Computed values

| Compound | Case | Functional | E_strained − E_unstrained [meV/atom] | Shear stress component [GPa] |
|---|---|---|---|---|
| TiO2-II | shear strain of +3.6% between the [001] and [100] directions | DFT (PBEsol) | 4.956 | 4.343 |